Crystal	Space group	System	Method	Remark	Result
triclinic TiHf7O16	P-1	Sc substitutional on Hf	derived from HSE06, and from the study of a defect (r²SCAN, against HSE06's band edges)	-	energy separation between the dopant's acceptor level and the closer band edge 0.88 eV
orthorhombic IrCeGe	Pnma	(101) face	DFT (r2SCAN)	-	ΔE_ads of undissociated H2O at the r²SCAN level -0.83 eV
Ti16C5N3	Cm	-	DFT (r2SCAN)	-	G 84 GPa; Young's modulus 216 GPa
triclinic In20La12O47Te	P1	-	DFT (r2SCAN)	-	high-frequency dielectric constant ε∞ (r2SCAN) 4.40
tetragonal Pd7W	I4/mmm	-	DFT (r2SCAN)	-	G 77 GPa; Young's modulus 205 GPa
rhombohedral Co2Mn3	R-3m	-	DFT (r2SCAN)	-	crystallographic density Dx 7.60 g/cm^3; energy above the convex hull of competing phases 84 meV atom⁻¹; atomisation energy per atom 3.94 eV per atom; DOS at EF 0.70 per eV per atom
orthorhombic neodymium chromite	-	(100) face, against: GaAs	r²SCAN+U+rVV10	4f levels left out	semilocal ionization energy 5.63 eV; electron affinity at the semilocal level 2.67 eV
FeB-type hafnium monosilicide	-	(001) face, slab: large	RPBE	-	DFT-RPBE adsorption energy E_ads of Cl -1.99 eV
monoclinic YLiI4	P2/c	-	DFT (r2SCAN)	-	K0 10 GPa
orthorhombic Zn2BaO3	Cmc21	neutral missing O atom	DFT (r2SCAN)	-	M_tot(with vacancy) − M_tot(pristine) 0.00 Bohr magnetons
Ti2GeSi3	C2221	-	DFT (LDA)	-	enthalpy of formation -0.6 eV per atom
rhombohedral Sc15Mg8BiO32	R-3m	-	r²SCAN0	-	calculated Eg 5.1 eV